DFT results

Task: estimate the r²SCAN result for tetragonal FeNi3 in I4/mmm.
Answer: lattice parameter along the a axis 3.515 Å, unit-cell parameter c 7.018 Å, calculated density 8.883 g/cm³, mean nearest-neighbor separation 2.483 Å and average bond length from Fe to its 12 closest atoms 2.484 Å

Q: What does LDA give for orthorhombic Ru2ZnAl3 in Cmmm?
A: The DOS near E_F (about ±0.2 eV) is 0.359 states/eV per atom.

Q: What does rVV10 give for tetragonal GaPSe4 in P-42c?
A: The bulk modulus is 19 GPa.

Task: estimate the OFR2 result for YRhPdZn in F-43m.
Answer: DOS near E_F (about ±0.2 eV) 0.519 states/eV per atom and average band velocity magnitude at E_F 4.244 10⁵ m/s

Task: estimate the LDA result for cubic AuAgIn in F-43m.
Answer: E_f -0.1 eV per atom

Q: What does r²SCAN give for hexagonal Mg3Ir2PdIn3 in P-62m?
A: The E_f is -0.4 eV per atom.

Task: estimate the vdW-DF3-opt2 result for trigonal TiZn2 in P-3m1.
Answer: calculated E_g 0.0 eV

Q: What does PBEsol give for Pb3CdTe2S2 in Pmmm?
A: The E_f is -0.3 eV per atom.